DFT results

ordered Hf<sub>0.5</sub>Zr<sub>0.5</sub>O<sub>2</sub> (Pc), pair made of the H interstitial and a Ti dopant on a Hf site, polar orthorhombic phase, Hf and Zr in alternate (001) planes, charge 0, spin 1/2, about C1 symmetry, nucleus: H with 1 O at 0.97 Å, 1 Ti at 2.30 Å and 1 Zr at 2.44 Å, part of the defect, 2.3 Å from the atom with the most spin / DFT-HSE06 / weakest principal component of the ¹H hyperfine interaction: -1.96 MHz / ¹H principal hyperfine coupling constant (intermediate in magnitude): -2.71 MHz / largest-magnitude eigenvalue of A(¹H): 18.1 MHz
monoclinic ZrO2 (P21/c), Al on Zr's site next to interstitial H, charge +1, spin 1/2, about C1 symmetry, nucleus: H with 1 O at 0.97 Å, part of the defect, 3.08 Å from the atom with the most spin / DFT-HSE06 (remark: a lower, rearranged state exists) / weakest principal component of the ¹H hyperfine interaction: -1.65 MHz / ¹H principal hyperfine coupling constant (intermediate in magnitude): 3.67 MHz / largest-magnitude eigenvalue of A(¹H): -4.29 MHz